DFT results

When caesium lead bromide in I4/mcm, #140 is calculated with HSE, the density is 4.666 g/cm^3, the mean distance to the closest neighbouring atom is 3.157 Å, the unit cell dimension a is 8.270 Å, the lattice constant c is 12.07 Å and the minimum pair distance r_min around Pb sites is 3.008 Å. In the lab, CsPbBr3 (orthorhombic, Pnma) shows a density of 4.86 g/cm³.
When Ga3PAs2 in P-3m1, #164 is calculated with r²SCAN, the density is 5.940 g/cm^3, the mean distance to the closest neighbouring atom is 2.599 Å, the unit cell dimension a is 3.692 Å, the lattice constant c is 9.235 Å and the average distance from the Ga site to its 6 nearest neighbors is 2.630 Å.
When Zr5Al2C2N in R-3m is calculated with r²SCAN, the density is 5.622 g/cm^3, the mean distance to the closest neighbouring atom is 2.423 Å, the unit cell dimension a is 3.311 Å, the lattice constant c is 51.16 Å and the average first-shell bond length around the Zr site is 2.304 Å.
When WNb3S4Se2Te2 in P3m1 is calculated with r2SCAN+D3(BJ), the density is 6.495 g/cm^3, the mean distance to the closest neighbouring atom is 2.552 Å, the unit cell dimension a is 3.389 Å, the lattice constant c is 51.59 Å and the average distance from the Nb site to its 6 nearest neighbors is 2.607 Å.
We ran GGA-PBEsol on CsTmO2 in R-3m and found that its density is 7.907 g/cm^3, its mean distance to the closest neighbouring atom is 2.469 Å, its unit cell dimension a is 3.473 Å, its lattice constant c is 20.13 Å and its average distance from the Cs site to its 6 nearest neighbors is 3.021 Å.
We ran r²SCAN on Pt10CuNi in P2/m, #10 and found that its density is 19.18 g/cm^3, its mean distance to the closest neighbouring atom is 2.658 Å, its unit cell dimension a is 5.409 Å, its b is 4.701 Å, its lattice constant c is 7.186 Å and its lattice angle β of the conventional cell is 100.9 degrees.
When Sc4SnPTe2 in P2/m, #10 is calculated with r²SCAN, the density is 5.088 g/cm^3, the mean distance to the closest neighbouring atom is 2.795 Å, the unit cell dimension a is 7.051 Å, the b is 4.031 Å, the lattice constant c is 7.102 Å and the lattice angle β of the conventional cell is 109.1 degrees.
When HgAg5Zn2 in I4/mmm, #139 is calculated with r²SCAN, the density is 10.53 g/cm^3, the mean distance to the closest neighbouring atom is 2.816 Å, the unit cell dimension a is 6.602 Å, the lattice constant c is 6.298 Å and the average distance from the Hg site to its 14 nearest neighbors is 3.002 Å.
When CaP2O4 in I4/mmm, #139 is calculated with r²SCAN, the density is 3.308 g/cm^3, the mean distance to the closest neighbouring atom is 1.861 Å, the unit cell dimension a is 3.035 Å and the average distance from the P site to its 6 nearest neighbors is 2.199 Å.
When CaInI3 in P21/m, #11 is calculated with r2SCAN+rVV10, the density is 4.355 g/cm^3, the mean distance to the closest neighbouring atom is 3.149 Å, the unit cell dimension a is 9.204 Å, the b is 4.572 Å, the lattice constant c is 9.776 Å and the lattice angle β of the conventional cell is 96.84 degrees.
We ran HSE on LiNbRhGa in F-43m, #216 and found that its density is 8.061 g/cm^3, its mean distance to the closest neighbouring atom is 2.632 Å, its unit cell dimension a is 6.078 Å and its average distance from the Ga site to its 8 nearest neighbors is 2.632 Å.
We ran GGA-PBEsol on Cu2SnSeS2 in Cc, #9 and found that its density is 5.232 g/cm^3, its mean distance to the closest neighbouring atom is 2.308 Å, its unit cell dimension a is 6.714 Å, its b is 11.60 Å, its lattice constant c is 6.731 Å and its lattice angle β of the conventional cell is 109.6 degrees.
We ran r²SCAN on L12 Ni3Sn in Pm-3m (-0.5% biaxial strain in the (001) plane) and found that its density is 9.777 g/cm^3, its mean distance to the closest neighbouring atom is 2.597 Å, its smallest first-neighbour distance of nickel is 2.597 Å, its first-shell Ni bond distance (max.) is 2.611 Å and its strain perpendicular to the (001) plane is 0.534 %.
We ran HSE on Ca2RuBiO6 in Fm-3m and found that its density is 5.666 g/cm^3, its mean distance to the closest neighbouring atom is 2.154 Å, its unit cell dimension a is 8.291 Å and its average distance from the Ca site to its 12 nearest neighbors is 2.935 Å.
When Na2LiSbTe4 in I-4, #82 is calculated with GGA-PBEsol, the density is 4.348 g/cm^3, the mean distance to the closest neighbouring atom is 2.864 Å, the unit cell dimension a is 7.952 Å and the average distance from the Te site to its 2 nearest neighbors is 2.726 Å.
When ordered SnS0.2SeTe0.8 in P3m1, #156 is calculated with r2SCAN+D3(BJ), the density is 5.980 g/cm^3, the mean distance to the closest neighbouring atom is 2.785 Å, the unit cell dimension a is 3.918 Å, the lattice constant c is 31.97 Å and the average distance from the Sn site to its 6 nearest neighbors is 2.798 Å.
We ran r²SCAN on ordered NaBa0.5Sr0.5BO3 in C2/m, #12 (40% unlike-species pairs, C2/m ordering) and found that its density is 4.190 g/cm^3, its mean distance to the closest neighbouring atom is 1.749 Å, its unit cell dimension a is 13.92 Å, its b is 5.486 Å, its lattice constant c is 9.355 Å and its lattice angle β of the conventional cell is 120.4 degrees.
When Al6N4PAs in P3m1 is calculated with r²SCAN, the density is 3.317 g/cm^3, the mean distance to the closest neighbouring atom is 1.985 Å, the unit cell dimension a is 3.352 Å, the lattice constant c is 16.66 Å and the average first-shell bond length around the Al site is 2.030 Å.
When Mn5Ru in Amm2, #38 is calculated with r²SCAN, the density is 9.447 g/cm^3, the mean distance to the closest neighbouring atom is 2.441 Å, the unit cell dimension a is 4.014 Å, the b is 2.536 Å, the lattice constant c is 12.98 Å and the average distance from the Ru site to its 12 nearest neighbors is 2.528 Å.
We ran r²SCAN on TiPtSi in P63mc, #186 and found that its density is 9.759 g/cm^3, its mean distance to the closest neighbouring atom is 2.515 Å, its unit cell dimension a is 4.120 Å, its lattice constant c is 6.275 Å and its minimum pair distance r_min around Pt sites is 2.460 Å.
When CdHgZn4Se6 in P3m1, #156 is calculated with GGA-PBEsol, the density is 5.938 g/cm^3, the mean distance to the closest neighbouring atom is 2.487 Å, the unit cell dimension a is 4.082 Å, the lattice constant c is 20.32 Å and the average first-shell bond length around the Se site is 2.503 Å.
When MgAg2SnTe4 in Fmm2, #42 is calculated with HSE, the density is 5.352 g/cm^3 and the mean distance to the closest neighbouring atom is 2.787 Å.
We ran GGA-PBEsol on Ni2MnSb in Pm-3m, #221 and found that its density is 8.843 g/cm^3, its mean distance to the closest neighbouring atom is 2.522 Å and its unit cell dimension a is 6.045 Å.
We ran r²SCAN on AlB3N4 in R3m and found that its density is 3.422 g/cm^3, its mean distance to the closest neighbouring atom is 1.576 Å, its unit cell dimension a is 2.702 Å, its lattice constant c is 26.58 Å and its average first-shell bond length around the N site is 1.619 Å.
We ran r²SCAN on Ca2ZrTaO6 in Fm-3m, #225 and found that its density is 5.597 g/cm^3, its mean distance to the closest neighbouring atom is 2.168 Å, its unit cell dimension a is 8.103 Å and its average distance from the Ca site to its 12 nearest neighbors is 2.865 Å.
We ran r2SCAN+D3(BJ) on CdI2-type stannic selenide and found that its density is 5.824 g/cm^3, its mean distance to the closest neighbouring atom is 2.713 Å, its unit cell dimension a is 3.826 Å, its lattice constant c is 6.222 Å and its minimum pair distance r_min around Sn sites is 2.713 Å. Experimentally, it has a density of 6.01 g/cm³ (trigonal) and a = 3.81, c = 6.14 Å (single crystal).
When TiPt2S3Se3 in R3, #146 is calculated with r2SCAN+rVV10, the density is 6.791 g/cm^3, the mean distance to the closest neighbouring atom is 2.433 Å, the unit cell dimension a is 6.151 Å, the lattice constant c is 17.27 Å and the average distance from the Pt site to its 6 nearest neighbors is 2.459 Å.
We ran HSE on BeCdSnO4 in I-4 and found that its density is 5.345 g/cm^3, its mean distance to the closest neighbouring atom is 1.759 Å, its unit cell dimension a is 5.019 Å, its lattice constant c is 7.503 Å and its average distance from the Sn site to its 4 nearest neighbors is 1.953 Å.
When ordered Ti0.75Zr0.25S2 in R-3m, #166 is calculated with r2SCAN+D3(BJ), the density is 3.300 g/cm^3, the mean distance to the closest neighbouring atom is 2.438 Å, the unit cell dimension a is 6.958 Å and the average distance from the Ti site to its 6 nearest neighbors is 2.432 Å.
When CaTiIrAl in F-43m, #216 is calculated with HSE, the density is 7.657 g/cm^3, the mean distance to the closest neighbouring atom is 2.786 Å, the unit cell dimension a is 6.435 Å and the average distance from the Ca site to its 8 nearest neighbors is 2.786 Å.
We ran r2SCAN+rVV10 on Zr3S5Se in R3, #146 and found that its density is 4.048 g/cm^3, its mean distance to the closest neighbouring atom is 2.578 Å, its unit cell dimension a is 6.396 Å, its lattice constant c is 17.82 Å and its average distance from the Zr site to its 6 nearest neighbors is 2.587 Å.
When Pb3HgSe4 in P4/mmm, #123 is calculated with r²SCAN, the density is 8.389 g/cm^3, the mean distance to the closest neighbouring atom is 2.950 Å, the unit cell dimension a is 4.319 Å, the lattice constant c is 12.08 Å and the average distance from the Se site to its 6 nearest neighbors is 3.042 Å.